Calculated properties

hybrid DFT (HSE06) run on As1 Mo1 P1 in P1, no. 1 (remark: doubtful: it includes the strain energy of another functional's geometry) finished: formation energy referenced to the Cmc21 phases of MoP2 and MoAs2 = 24.07 meV per atom